Calculated properties

We ran r2SCAN+rVV10 on Rb3FeSe4 (space group #5) and found that its CBM effective mass is 3.50 m_0.

We ran DFT (r2SCAN) on CrGeOS (space group P1) and found that its CBM effective mass is 0.92 m_0.